Formula, System, Method, Remark, Core-level Ga 2p binding-energy shift (relative to its element's mean in the defect-free film) [eV]
low-density amorphous structure of InGaZnO₄ at 4.75 grams per cubic centimetre, "Ga atom (with a share of the trapped electrons; neighbours O at 1.82, 1.86 and 1.91 Å; nearest metal In at 2.63 Å; 1.71 Å from the defect) at an O vacancy (charge 0; the missing O was bonded to 2 In and 1 Ga; nearest metals In at 1.5 Å, Ga at 1.7 Å, Zn at 2.5 Å, In at 2.7 Å and Ga at 3.0 Å)", HSE06 ΔSCF on r²SCAN geometries, not checked against measurements; a learned potential made the glass; includes a lasting rearrangement of the glass, -0.34